SiH₃OH* → SiH₃* + OH* on Ru/Si-terminated RuSi(110) with the CsCl structure by RPBE//rev-vdW-DF2 (remark: it probably has a faster way to split) → activation energy from the adsorbed reactant 1.06 eV, saddle-point energy with respect to the gaseous reactant 0.00 eV
cuprite cuprous oxide, interstitial Cr by r2SCAN (remark: the guest may have taken a host atom's site) → Bader charge on Cr for defect charge state q = +2 1.16 e, Bader charge on Cr for defect charge state q = +1 1.03 e
c-silicon, C–F defect pair (C(Si)–Fᵢ), charge 0, spin 1/2, about Cs symmetry, nucleus: Si with 1 F at 1.75 Å and 3 Si at 2.33 Å, 3.54 Å from the atom with the most spin by DD-PBE0 on HSE06 geometries (remark: this charge is never the stable one; probably depends on the cell's size) → Voronoi spin population of the atom 0.009 electrons
wurtzite AlN with Cr on 25% of the cation sites, stress-free, one quasi-random Al36Cr12N48 cell, single domain by HSE06 (remark: not checked against measurements) → elastic constant C11 300 GPa, elastic constant C12 208 GPa, elastic constant C13 138 GPa, elastic constant C33 244 GPa, elastic constant C44 108 GPa